First-principles data

HSE06-D3(BJ)//r2SCAN+rVV10 with a CCSD(T) cluster correction run on hydroxylated α-cristobalite SiO₂(101) (single silanols, 4.9 OH/nm²), reaction O-TiBr3* + H2O → O-TiBr2(OH)* + HBr (co-reactant's ligand exchange; following O-H* + TiBr4 → O-TiBr3* + HBr; the grafted Ti is bonded to one O of the surface), 1.63 nm² surface cell (remark: not checked against measurements) finished: reactant Ead (negative for exothermic adsorption) = -0.99 eV, reaction energy from separated reactants to separated products = 0.08 eV, E(adsorbed products before desorption) − E(separated reactants) = -0.31 eV, energy required to desorb the gaseous product = 0.39 eV